{"formula": "rhombohedral Mo₃Fe₃Sn₂", "sg": "R3̄m", "xc": "LAK", "magnetization M [μB/atom]": 0.82}
{"formula": "monoclinic NiPS₃", "sg": "C2/m", "case": "biaxially strained by +0.5% in the (001) plane", "xc": "LDA", "magnetization M [μB/atom]": 0.00}
{"formula": "monoclinic LiCrS₂", "sg": "C2/m", "case": "under biaxial strain of +1.6% in the (001) plane, other dimensions fixed", "xc": "PBEsol", "magnetization M [μB/atom]": 0.00}
{"formula": "SrMnTiSe4", "sg": "Imma", "case": "+3% biaxial strain in the (001) plane, other dimensions held", "xc": "PBEsol", "magnetization M [μB/atom]": 0.71}